DFT results

Task: estimate the vdW-DF-cx result for 2H-NbTe2.
Answer: electronic density of states near the Fermi level (within about 0.4 eV) 0.783 states/eV per atom

Q: What does HSE03 give for KNa2O4V in I-42m?
A: The calculated direct band gap is 5.373 eV.

Q: What does SOGGA give for the Ni4Ta3 (100) surface in I4/mmm (7.8-Å-thick slab)?
A: The electronic density of states near the Fermi level (within about 0.2 eV) is 0.939 states/eV per atom.

Task: estimate the r2SCAN+SOC result for the Ra2Sn (311) surface in Fm-3m (10.2-Å-thick slab).
Answer: E_surf 0.55 J/m^2

Q: What does PET-OMat-S (machine-learned potential) give for Ir4Ni5 in I4/mmm?
A: The elastic stiffness c44 is 145.3 GPa, the Voigt-Reuss-Hill Poisson ratio ν_VRH is 0.307, the polycrystalline longitudinal sound velocity is 5.092 km/s, the polycrystalline shear wave velocity is 2.686 km/s and the elastic Debye temperature θD is 384.6 K.

Q: What does r2SCAN+D3(BJ) give for a freestanding sheet of STeW?
A: The E_vac − E_CBM is 3.76 eV.

Q: What does r²SCAN give for the (11-20) surface of IrCo in P-6m2 (7.9 Å film)?
A: The net magnetic moment μ is 1.36 μB per atom.

Q: What does GGA-PBEsol give for N5Sc4Y in C2/m?
A: The cell volume per atom is 11.8 Å3/atom.

Q: What does HISS give for MgSnGe2O6 in R3?
A: The calculated direct band gap is 4.763 eV and the hole effective mass mh* harmonically averaged over directions is 0.906 m_e.

Task: estimate the HSE12s result for AgCeCuK2S4 in Cm.
Answer: calculated band gap 1.55 eV

Q: What does HSE12s give for Cu7Zn in Fm-3m?
A: The electronic density of states near the Fermi level (within about 0.4 eV) is 0.215 states/eV per atom.

Task: estimate the SevenNet-l3i5 (machine-learned potential) result for CdSn5Te6 in C2/m.
Answer: ΔEf -0.29 eV/atom

Q: What does r²SCAN give for Au at the Mg position (Au_Mg) in Mg2Pd8Zn in P4/mmm (dopant: Au, 25%)?
A: The cell length a is 3.942 Å, the c-axis length is 11.03 Å, the average distance from the impurity site to the 12 nearest atoms is 2.801 Å and the volume change per atom is 0.364 %.

Q: What does optPBE-vdW give for a freestanding sheet of Cu2MoSe4 in I-42m (4 layers thick)?
A: The effective mass of electrons is 0.90 m_e.

Q: What does r²SCAN give for CGaV2 in R3m (remark: doubtful: it includes the strain energy of another functional's geometry)?
A: The ΔEf is -0.60 eV/atom.

Q: What does WC give for the Ni3PdPt2 (11-20) surface in P3m1 (6.7-Å-thick slab)?
A: The workfunction is 4.70 eV.

Q: What does optB86b-vdW give for Au2BaS4Sn in C2221?
A: The calculated largest spacing between adjacent energy levels near the Fermi level is 0.900 eV and the calculated energy gap between occupied and unoccupied states is 0.900 eV.

Task: estimate the GGA-PBEsol result for the GaPd2Pt3 (010) surface in C2/m (12.5-Å-thick slab).
Answer: workfunction 5.06 eV

Q: What does r2SCAN+D3(BJ)-ATM give for a neutral C vacancy in CsRbC2 in Pnma (32-atom cell, from the pure elements) (remark: doubtful: it includes the strain energy of another functional's geometry)?
A: The formation energy is 3.48 eV.

Q: What does SevenNet-l3i5+D3(BJ) (machine-learned potential) give for Cu4Cd2Si2Te5S3 in P1?
A: The G_Hill is 15.83 GPa, the Young's modulus E in the Hill approximation is 43.45 GPa, the maximum zone-centre phonon frequency ω_max of the modelled cell is 451.8 cm⁻¹, the Cu2CdSiS4–Cu2CdSiTe4 mixing energy (Pmn21 endmembers as reference) is 41.23 meV atom⁻¹, the Voigt-Reuss-Hill Poisson ratio ν_VRH is 0.372 and the polycrystalline longitudinal sound velocity is 3.758 km/s.

Task: estimate the HSEsol result for the C2InNb4Se (11-20) surface in P-6m2 (4.8-Å-thick slab) (remark: doubtful: it includes the strain energy of another functional's geometry).
Answer: E_surf 2.17 J/m^2

Task: estimate the r2SCAN+D3(BJ)-ATM result for a neutral vacant Sc site (Va_Sc) (site 1 of 3) in GaN6Sc5 in Pmmm (48-atom simulation cell) (remark: doubtful: the moment doesn't fit the electron count, so bands are partly filled on this k-mesh).
Answer: net spin magnetization integrated over the cell 0.564 Bohr magnetons and largest atomic spin magnetic moment 0.147 Bohr magnetons

Task: estimate the r²SCAN result for neutral antisite Zn on the Au sublattice (Zn_Au) (next to 2 Ag, 3 Au and 7 Zn) in Ag2Au5Zn5 in C2/m (36-atom simulation cell).
Answer: mean outward NN displacement Δr around the defect -0.037 Å and maximum host-atom displacement 0.317 Å

Task: estimate the HSE result for SiTe in P-3m1.
Answer: electronic density of states near the Fermi level (within about 0.4 eV) 0.181 states/eV per atom

Q: What does HSE give for Co4Fe2Mn2Pd in C2/m?
A: The electronic density of states near the Fermi level (within about 0.4 eV) is 0.394 states/eV per atom, the spin polarization P close to the Fermi level is -48.14 % and the largest atomic spin magnetic moment is 3.704 Bohr magnetons.

Q: What does MACE-MPA-0 (machine-learned potential) give for CaMg4Pd2 in P42/mnm?
A: The elastic stiffness c44 is 29.23 GPa, the Voigt-Reuss-Hill Poisson ratio ν_VRH is 0.327, the polycrystalline longitudinal sound velocity is 4.521 km/s, the polycrystalline shear wave velocity is 2.290 km/s and the elastic Debye temperature θD is 274.7 K.

Task: estimate the HSEsol result for the Br2K (010) surface in C2/m (7.4-Å-thick slab).
Answer: calculated direct band gap 3.184 eV

Q: What does GGA-PBEsol give for Gd substituting for Ru in B2 RuAl in Pm-3m (25% Gd)?
A: The cell length a is 3.121 Å, the average distance from the impurity site to the 8 nearest atoms is 2.736 Å and the volume change per atom is 15.32 %.

Q: What does TPSS give for Ba substituting for Sr in tetragonal SrTiO3 in I4/mcm (1 in 8) (remark: doubtful: it includes the strain energy of another functional's geometry)?
A: The substitutional energy is 0.20 eV.

Q: What does r2SCAN+rVV10 give for neutral antisite Pt on the Se sublattice (Pt_Se) in PtSeTe in P3m1 (27-atom simulation cell)?
A: The electronic density of states near the Fermi level (within about 0.4 eV) is 0.264 states/eV per atom.

Q: What does GGA-PBEsol give for a neutral Mg-on-Ir antisite in SrMg8Ir4 in I4/mmm (52-atom cell)?
A: The electronic density of states near the Fermi level (within about 0.4 eV) is 0.615 states/eV per atom.

Q: What does AM05 give for CuInNi2 in Cmcm (remark: doubtful: it includes the strain energy of another functional's geometry)?
A: The ΔEf is -0.08 eV/atom.